compound & case & functional & remark & quadrupole coupling C_Q of ¹¹⁵In [MHz] & field-gradient asymmetry η \\
\hline
amorphous InGaZnO4 & In atom (with a share of the trapped electrons; neighbours O at 2.18, 2.27, 2.35 and 2.41 Å; nearest metal Zn at 2.74 Å; 1.62 Å from the defect) at an O vacancy (charge 0; the missing O was bonded to 1 In and 3 Zn; nearest metals In at 1.6 Å, Zn at 1.8 Å, Zn at 2.2 Å, Zn at 2.6 Å and In at 3.2 Å) & r2SCAN meta-GGA & such values missed their lab check, which had only other elements; a learned potential made the glass & -107 & 0.74 \\